| Compound | Symmetry | Theory | Magnetization M [μB per atom] |
|---|---|---|---|
| cubic Cu$_{3}$Ga | Fm$\bar{3}$m | DFT (r2SCAN) | 0.00 |
| rhombohedral AuLuO$_{2}$ | R$\bar{3}$m | hybrid DFT (HSE06) | 0.00 |